First-principles data

At the DFT (PBEsol) level, Y2Lu2S3O3 in C2 (remark: doubtful: it includes the strain energy of another functional's geometry) shows an energy relative to the composition-weighted average of YLuO3 and YLuS3 in their R32 forms of 121.3 meV/atom.